formula, system, theory, remark, result
bare Ru(0001) slab, "reaction C5H9O2* + H2 → tBuCOOH + H* at a full inhibitor layer of pivalic acid (bound by tBuCOOH → C5H9O2* + ½ H2; 3.8 per nm²), surface cell area 1.57 nm², p = 10 Pa", transition-state theory on optB88-vdW//r2SCAN+rVV10, r2SCAN+rVV10 missed its lab check on layers' densities and losses, log10(k_rev/s⁻¹) at 250 °C 9.9; Arrhenius activation energy for desorption of the gaseous product at 250 °C 1.03 eV; log10 of the desorption rate constant of the gaseous product in s⁻¹ at 250 °C 8.9; log10 of the reactive uptake coefficient at 250 °C -5.9
clean (100) surface of TiN, "reaction 4 PC8H18O3* → P2C16H34O5* + PC8H19O3* + PC8H17O3* + H2O* at a full inhibitor layer of octylphosphonic acid (bound by OctPO3H2 → PC8H18O3* + ½ H2; 5.0 per nm²), 1.78 nm² surface unit cell", r2SCAN+rVV10, other bonds change too; the saddle may be that of another motion, "qB(reacting Ti, TS) from Bader charge analysis 1.97 e; qB(reacting P, TS) from Bader charge analysis 3.27 e; qB(reacting O, TS) from Bader charge analysis -1.29 e"
"β-Si3N4(0001) with 6.0 OH and 6.0 NH per nm², carrying the product of Ru(chd)(CO)3 → Ru(chd)(CO)2* + CO", "reaction Ru(chd)(CO)2* + H2 → Ru(chd)(CO)2(H2) (which leaves the surface), 1.50 nm² cell, gas at 10 Pa", transition-state theory on r2SCAN+rVV10, not checked against measurements; the reference surface relaxed to a lower form; the slab has a lower form, log10 of the desorption rate constant of the gaseous product in s⁻¹ at 250 °C 12.9; log10 of the reactive uptake coefficient at 250 °C -4.8
amorphous SiO₂ with 4.1 OH/nm², "reaction O-H* + Ni(dmap)2 → O-Ni(dmap)* + Hdmap (Ni(dmap)2 = bis(1-dimethylamino-2-propoxo)nickel), 1.45 nm² surface unit cell", r2SCAN+rVV10, not checked against measurements; one patch of a glass that a learned potential made; the slab has a lower form, "energy of the adsorbed products relative to the separated reactants -1.83 eV; overall reaction energy, separated reactants to separated products -0.28 eV; by-product desorption energy 1.54 eV"
tungsten (110) surface with an ordered (2×1) oxygen adlayer in three-fold hollows at half-monolayer coverage, "reaction HfCl4 → HfCl3* + Cl* at a full inhibitor layer of butanethiol (bound by BuSH → C4H9S* + ½ H2; 5.3 per nm²), surface cell area 1.70 nm², p = 10 Pa", transition-state theory on optB88-vdW//r2SCAN+rVV10, "not checked against measurements; from a constrained structure, not a true saddle; the final products' energy is unknown; with estimated vibrations", "log10(net TOF / s⁻¹) at 150 °C, without competing reactions -53.5; log10(net TOF / s⁻¹) at 250 °C, without competing reactions -43.4; log10(net TOF / s⁻¹) at 350 °C, without competing reactions -36.4"
hydroxylated (0001) face of hexagonal La₂O₃ at an areal OH density of 10.0 nm⁻², "reaction MoO2Cl2 → MoO2Cl* + Cl*, surface cell area 1.20 nm², p = 10 Pa", transition-state theory on r2SCAN+rVV10, "this method missed its lab check on sticking probabilities; a higher saddle may lie on the way; an unconfirmed saddle; includes a surface proton's move; other bonds change too; the product can fall back, so it assumes a further step that takes 1 s; the product is barely a minimum; the slab has a lower form; the surface has many forms, and lower ones may exist; with estimated vibrations", "log10(net TOF / s⁻¹) at 150 °C, without competing reactions -0.8; log10(net TOF / s⁻¹) at 250 °C, without competing reactions -0.6; log10(net TOF / s⁻¹) at 350 °C, without competing reactions -0.5; log10(net TOF / s⁻¹) at 450 °C, without competing reactions -0.3"
"NH₂/OH/NH-terminated amorphous Si₂N₂O (1.7, 3.4 and 3.4 groups/nm², respectively)", "reaction N-H* + Ru(EtCp)2 → N-Ru(EtCp)* + EtCpH (Ru(EtCp)2 = bis(ethylcyclopentadienyl)ruthenium) at a full inhibitor layer of (dimethylamino)trimethylsilane (bound by SiMe3(NMe2) + H* → SiC3H9* + C2H7N; 2.5 per nm²), 1.18 nm² surface unit cell", ωB97M-V//r2SCAN+rVV10, not checked against measurements; its edge-sharing tetrahedra may be unusually reactive; one patch of a glass that a learned potential made; the slab has a lower form, "energy of the adsorbed products relative to the separated reactants 2.45 eV; overall reaction energy, separated reactants to separated products 2.84 eV"
amorphous HfO2 with 6.7 OH per nm², "reaction C6H15OSi* + H2O → C6H16OSi + OH* at a full inhibitor layer of butyl(dimethylamino)dimethylsilane (bound by SiMe2(nBu)(NMe2) + H* → SiC6H15* + C2H7N; 2.5 per nm²), 1.19 nm² cell", r2SCAN+rVV10, this method missed its lab check on layers' densities and losses; crowded by its periodic images; one patch of a glass that a learned potential made, barrier height measured from the adsorbed state 0.72 eV; ETS relative to the separated reactants -0.37 eV